First-principles data

Calculations on MnSn2O2Cl2 (space group C2/m) with rVV10 (remark: not the ground state) yield a volume per atom of 20.3 Å³ per atom.
With HSE, we obtain for gamma-molybdenum monocarbide (space group P-6m2) a volume per atom of 10.1 Å³ per atom.